Calculated properties

Calculations on the splitting of a free SbH2I molecule into neutral SbHI and H fragments with CCSD(T)//ωB97X-D3(BJ) (remark: not checked against measurements) yield a BDE at 0 K of 2.66 eV.
Calculations on layered hexagonal (held flat) ZnO with Mg on 58.3% of the cation sites (stress-free, one quasi-random Mg28Zn20O48 cell) with DFT-LDA (remark: not checked against measurements) yield an energy difference from the wurtzite phase, E − E_wurtzite of -12.4 meV per formula unit.
Calculations on an O atom (bonded to 3 In; 3.11 Å from the defect) at interstitial H (charge -1; as a hydroxyl; nearest metals Ga at 2.6 Å, In at 2.6 Å, In at 2.6 Å, In at 2.7 Å and In at 3.2 Å) in amorphous In-Ga oxide (In:Ga = 1:1) with LAK on r2SCAN geometries (remark: such values missed their lab check; a learned potential made the glass; it may ionize in a larger cell; metals trap two of the electrons, and in HSE06 such forms are almost never as stable as charge +1; the sign means little, as η is near 1) yield a ¹⁷O QCC (C_Q) of 3.25 MHz.
With ωB97X-D3(BJ), we obtain for gaseous SnOCl2 (name: dichlorooxotin) a mode 1 harmonic frequency (6 modes sorted low to high) of 124 cm^-1, a mode 2 harmonic frequency (6 modes sorted low to high) of 140 cm^-1, a mode 3 harmonic frequency (6 modes sorted low to high) of 148 cm^-1, a mode 4 harmonic frequency (6 modes sorted low to high) of 402 cm^-1, a mode 5 harmonic frequency (6 modes sorted low to high) of 404 cm^-1 and a mode 6 harmonic frequency (6 modes sorted low to high) of 865 cm^-1.
Calculations on the reaction HfCl4 → HfCl3* + Cl* at a full inhibitor layer of 2,2,6,6-tetramethyl-3,5-heptanedione (enol) (bound by Hthd → C11H19O2* + ½ H2; 1.9 per nm²), less one molecule per cell, on clean ruthenium (0001) surface (supercell area of 1.57 nm²) with rev-vdW-DF2//r2SCAN+rVV10 (remark: not checked against measurements) yield an apparent barrier (transition state vs. separated reactants) of -2.33 eV, a reaction barrier from the adsorbed state of 0.14 eV, a shift of the transition-state energy by the inhibitor, inhibited less uninhibited surface, each at its best site of 0.00 eV and a ΔE, separated reactants → adsorbed products of -2.44 eV.
With r2SCAN meta-GGA, we obtain for the (10-11) twin boundary in WC-type WC a nearest-neighbor C-C distance (shortest) of 2.68 Å, a shortest carbon-tungsten distance of 1.99 Å and a nearest-neighbor W-W distance (shortest) of 2.82 Å.
Calculations on an isolated 1.75 nm thick (0001) slab of hexagonal MoP in P-6m2 (11-atomic-layer slab with two Mo-terminated surfaces) with RPBE on rescaled r2SCAN geometries (remark: this method missed its lab check on elements' work functions) yield an electron work function of 3.92 eV.
With LAK + Boltzmann transport with a constant mean free path, we obtain for ScRu2 in P63/mmc (r2SCAN structure) (remark: the same calculation in r2SCAN missed its lab check; so anisotropic that a polycrystal's value can lie far from the mean) an apparent carrier density 1/(e·abs(⟨R_H⟩)) at 295 K of 6.70 ×10²² cm⁻³ and a Hall mobility per nm of mean free path at 295 K of 0.905 cm²/(V s).
Calculations on a surface O atom (bonded to 3 Mo, and to Mo of the adsorbate; 0.1 Å above the adsorbate-free surface's top heavy atom) beside reacted Mo(CO)6 (split into C5MoO5 (on Mo and O) and CO (on Mo)) on Mo(110) surface with a 1/2 ML (2×1) oxygen overlayer in threefold sites (θ = 0.89 nm⁻²) with RPBE ΔSCF on r2SCAN+rVV10 geometries (remark: its lab check passed, but had no case like this; other products may be lower) yield an O 1s binding energy (referenced to the Fermi level, calibrated to one measured line) of 530.84 eV.
Calculations on tetragonal SrNi4Sn2 in I4/mcm (r²SCAN geometry) with r2SCAN + Boltzmann transport with a constant relaxation time (remark: this method missed its lab check on Hall coefficients for a constant mean free path) yield a low-field ordinary Hall constant at 295 K for a field applied along the a direction (positive if hole-like) of -1.20 ×10⁻¹⁰ m³/C, a normal Hall coefficient at 295 K in a weak magnetic field parallel to c (negative for n-type conduction) of -2.35 ×10⁻¹⁰ m³/C and a direction-averaged initial slope dρ_H/dB of the ordinary Hall resistivity at 295 K (negative if electron-like) of -1.58 ×10⁻¹⁰ m³/C.
With HISS, we obtain for Mn on Hf's site in HfZrO4 in Pc (net spin 3 μB at charge 0 and 4 μB at charge -1) (remark: such values missed their lab check) a relaxation energy in charge state 0, from the equilibrium geometry of charge state -1 of 1.39 eV, a Huang–Rhys factor in charge state 0, starting from the geometry of charge state -1 of 31, an effective vibrational quantum ħΩ at charge 0 along the generalized coordinate Q between charge states 0 and -1 of 40 meV, a relaxation energy in charge state -1, from the equilibrium geometry of charge state 0 of 1.71 eV, a Huang–Rhys factor in charge state -1, starting from the geometry of charge state 0 of 45 and an effective vibrational quantum ħΩ at charge -1 along the generalized coordinate Q between charge states 0 and -1 of 35 meV.
Calculations on HfO2 (polar orthorhombic, Pca2_1) with Ca on 3.12% of cation sites and O-site vacancies of which 1.56% of O sites are compensating and 1.56% uncompensated (unstressed, a single quasi-random Hf31CaO62 supercell, uniform P reversal in which polar and spacer layers trade places) with DFT (PBEsol) (remark: the same calculation in r2SCAN+rVV10 missed its lab check; real films switch at far lower fields) yield a theoretical intrinsic coercivity from the steepest slope of the polarization-reversal path, forward of 14.7 MV/cm and an intrinsic coercive field for backward switching, from the steepest slope of the energy path of 10.5 MV/cm.
With r2SCAN meta-GGA, we obtain for orthorhombic ScNiSi3 in Cmmm (r2SCAN-relaxed structure, c < a < b) a G/A (ballistic) across (111) of 0.442 ×10¹⁵ S/m².
Calculations on TS1 of SiF3-OSi(OH)3 + H2O (Si–O scission, NH3-assisted, aqueous, SiO2 cluster model) (3 further explicit waters, etchant at 1 mol/L, associative path; at this point: Si-O forms) with ωB97M-V/SMD//B3LYP-D4 yield a WBI of the Si–O bond to the leaving group of 0.81, an IAO charge on the central Si atom of 2.10 e, an IAO partial charge of the leaving oxygen atom of -1.02 e and a Wiberg bond index of the forming Si–O bond of 0.12.
Calculations on the gas-phase dissociative ionization e⁻ + Ti(NH2)4 → Ti(NH2)3 + NH2⁺ + 2 e⁻ with ωB97M-V//ωB97X-D3(BJ) (remark: not checked against measurements) yield a thermochemical reaction threshold ΔE(0 K) of 14.63 eV.
Calculations on the Mo(NH3)Cl(ad) → Mo(HCl)(NH2)(ad) step on the Mo/N termination of β-Mo2N(001) with rev-vdW-DF2 (remark: this method missed its lab check; only an estimate, as no saddle converged) yield an E_a from the adsorbed reactant of 2.07 eV.